When the reaction N-H* + HfCp(NMe2)3 → N-Hf(C5H5)(NMe2)2* + HNMe2 (HfCp(NMe2)3 = (cyclopentadienyl)tris(dimethylamido)hafnium) at a full inhibitor layer of acetic acid (bound by AcOH + NH2* → C2H3O2* + NH3; 4.3 per nm²), less one molecule per cell, on a-Si<sub>3</sub>N<sub>4</sub> surface bearing 4.3 NH<sub>2</sub> groups and 4.3 NH groups per nm² (A = 1.16 nm² per cell) is calculated with r2SCAN+rVV10 (remark: one patch of a glass that a learned potential made; the slab has a lower form), the QTAIM charge of the reacting H atom at the transition state is 0.50 e and the QTAIM charge of the reacting Hf atom at the transition state is 2.36 e. We ran r2SCAN+rVV10 on the reaction O-H* + LaCp3 → O-La(C5H5)2* + CpH (LaCp3 = tris(cyclopentadienyl)lanthanum) on amorphous SiO<sub>2</sub> surface bearing 4.1 OH groups per nm² (A = 1.45 nm² per cell) (remark: one patch of a glass that a learned potential made; the slab has a lower form) and found that its QTAIM charge of the reacting H atom at the transition state is 0.44 e and its QTAIM charge of the reacting La atom at the transition state is 1.96 e. We ran r2SCAN+rVV10 on the reaction O-H* + Hf(MeCp)2Me(OMe) → O-Hf(MeCp)2Me* + MeOH (Hf(MeCp)2Me(OMe) = methoxo(methyl)bis(methylcyclopentadienyl)hafnium) at a full inhibitor layer of aniline (bound by aniline + OH* → C6H6N* + H2O; 4.2 per nm²), less one molecule per cell, on amorphous HfO2 with 6.7 OH per nm² (1.19 nm² cell) (remark: a surface atom is drawn up, over an unknown barrier; an unconfirmed saddle; one patch of a glass that a learned potential made) and found that its QTAIM charge of the reacting H atom at the transition state is 0.63 e and its QTAIM charge of the reacting Hf atom at the transition state is 2.29 e. When the reaction O-H* + Ru(EtCp)2 → O-Ru(EtCp)* + EtCpH (Ru(EtCp)2 = bis(ethylcyclopentadienyl)ruthenium) at a full inhibitor layer of 3-hexyne (bound by hexyne + H* → C6H11*; 2.7 per nm²), less one molecule per cell, on amorphous TiO2 with 4.1 OH per nm² (1.46 nm² cell) is calculated with r2SCAN+rVV10 (remark: an unconfirmed saddle; one patch of a glass that a learned potential made), the QTAIM charge of the reacting H atom at the transition state is 0.46 e, the QTAIM charge of the reacting Ru atom at the transition state is 0.79 e and the QTAIM charge of the reacting C atom at the transition state is -0.21 e. When the reaction O-H* + Zr(NEtMe)4 → O-Zr(NEtMe)3* + HNEtMe (first ligand exchange) on hydroxylated m-ZrO<sub>2</sub>(001) (7.5 bridging OH nm⁻²) (A = 1.07 nm² per surface cell) is calculated with r2SCAN+rVV10 (remark: crowded by its periodic images), the q<sub>B</sub>(reacting H, TS) is 0.57 e, the q<sub>B</sub>(reacting Zr, TS) is 2.46 e and the q<sub>B</sub>(reacting N, TS) is -1.21 e.